Simulation summary

| crystal | space group | method | G-modulus [GPa] | E-modulus [GPa] |
|---|---|---|---|---|
| Ba4FePaO8 | Cmmm | r²SCAN | 43 | 113 |
| CaAl2O4 | Pna2_1 | r²SCAN | 50 | 128 |
| trirutile Li2GeF6 | - | r2SCAN+rVV10 | 36 | 91 |
| CsTaI6 | C2/c | r2SCAN+rVV10 | 8 | 21 |
| Gd2Te3 | P-4m2 | r²SCAN | 31 | 77 |
| La27CrIr17 | P1 | r²SCAN | 12 | 34 |
| Na2Pd3O4 | Immm | r2SCAN+rVV10 | 38 | 104 |
| Cr3Si4 | I4/mmm | PBEsol | 66 | 178 |
| HfTeSe | P3m1 | r2SCAN+D4 | 20 | 48 |
| Zr3AsTe3 | P2_1/m | PBEsol | 41 | 100 |
| Ca8La8Mn7Fe8HfO48 | P1 | r2SCAN+U | 94 | 240 |
| Sc3MgRu2 | P4/mmm | r²SCAN | 43 | 111 |
| ScCrC2 | Pnma | r²SCAN | 117 | 292 |
| HfZr2N4 | Pnma | r²SCAN | 122 | 309 |
| Lu3BiO6 | R-3 | r²SCAN | 60 | 160 |
| Lu2Te4O11 | C2/c | r²SCAN | 44 | 107 |
| Ni2Co3O8 | C2/m | r²SCAN | 94 | 241 |
| Mo2AlGe3 | P3_212 | r²SCAN | 130 | 313 |
| Mn16MoSi15O48 | P1 | r2SCAN+U | 46 | 119 |
| CuPdS2 | C2/m | r²SCAN | 27 | 71 |
| YAl | Cmcm | r²SCAN | 36 | 92 |
| Co3Ni5 | Cmmm | r²SCAN | 77 | 207 |
| Sc3MgIn | Cmcm | r2SCAN+rVV10 | 35 | 88 |
| Mo7SiS16 | Cm | r2SCAN+D4 | 35 | 87 |